DFT results

| compound | space group | system | theory | volume [Å³ per atom] |
|---|---|---|---|---|
| Hf2Ti2Te3Se3 | Pm | SL with (m, n) = (1, 1) | SevenNet-l3i5 (machine-learned potential) | 24.4 |